DFT results

CaAg2(CO3)2 (R-3), (01-18) surface, ending in O over AgO, from the bulk band edges; r2SCAN; ionization energy: 5.8 eV
monoclinic C4H14CdCl4N2 (No. 14), (0 0 1) surface, outermost layer HCl, subsurface H, from the bulk band edges; HSE06; ionization energy: 7.9 eV
orthorhombic La2ZrS5 (No. 62), (0 1 1) surface, outermost layer La, subsurface S, from the bulk band edges; r2SCAN; ionization energy: 4.4 eV
tetragonal BaMg2P2 (No. 139), (1 0 3) surface, outermost layer Mg, subsurface P, from the bulk band edges; r2SCAN; ionization energy: 3.9 eV
monoclinic SrCaN2 (No. 12), (0 0 1) surface, outermost layer Ca, subsurface N, from the bulk band edges; HSE06; ionization energy: 2.3 eV
monoclinic ZrSnF6 (No. 13), (0 0 1) surface, outermost layer F, subsurface F and F, from the bulk band edges; r2SCAN+rVV10; ionization energy: 7.9 eV
chernovite (yttrium orthoarsenate), (1 1 0) surface, outermost layer 2 O, subsurface YAs, from the bulk band edges; HSE06; ionization energy: 9.2 eV
monoclinic CaSb10O10S6 (No. 15), (1 0 -1) surface, outermost layer Sb, subsurface S, from the bulk band edges; HSE06; ionization energy: 5.4 eV
monoclinic europium aluminium borate (No. 5), (1 1 0) surface, outermost layer O, subsurface O and Al, from the bulk band edges; r2SCAN; ionization energy: 7.4 eV
orthorhombic Ba4InNbO8 (No. 65), (1 0 0) surface, outermost layer 2 O, subsurface Ba4InNbO4, from the bulk band edges; r2SCAN; ionization energy: 5.3 eV
wolframite-type scandium orthotantalate, (0 1 0) surface, outermost layer 2 O, subsurface Sc, from the bulk band edges; r2SCAN; ionization energy: 7.4 eV
triclinic Y4Zr3O12 (No. 2), (0 1 -2) surface, outermost layer 3 O, subsurface O, from the bulk band edges; r2SCAN; ionization energy: 6.6 eV